Computed values

## orthorhombic AsCl5 [No. 59]
HSE06 hybrid DFT results
calculated E_gap: 2.6 eV

## monoclinic Ba6Br3S2Sb [No. 12]
HSE06 hybrid DFT results
calculated E_gap: 0.0 eV

## monoclinic C11H11BrN2O2 [No. 4]
HSE06 hybrid DFT results
calculated E_gap: 5.0 eV

## La4IrTeS2 [P2/m]
r²SCAN+rVV10 results
calculated E_gap: 0.0 eV

## monoclinic AgLa3O6 [No. 10]
HSE06 hybrid DFT results
calculated E_gap: 2.5 eV

## Rb2SmHoSe4 [P2/m]
HSE06 hybrid DFT results
remark: 4f levels left out
calculated E_gap: 2.7 eV

## CaVF6 [P-1]
HSE06 hybrid DFT results
calculated E_gap: 3.3 eV

## monoclinic Bi4Ca3Sc2 [No. 12]
HSE06 hybrid DFT results
calculated E_gap: 0.0 eV

## triclinic Ca2Cr5La8O30Ti5 [No. 2]
HSE06 hybrid DFT results
calculated E_gap: 1.1 eV

## monoclinic F7LaMn [No. 14]
r²SCAN+U results
calculated E_gap: 3.8 eV

## monoclinic Ag2F8Ge [No. 12]
HSE06 hybrid DFT results
calculated E_gap: 2.5 eV

## triclinic C11H15LaO10 [No. 2]
HSE06 hybrid DFT results
calculated E_gap: 4.0 eV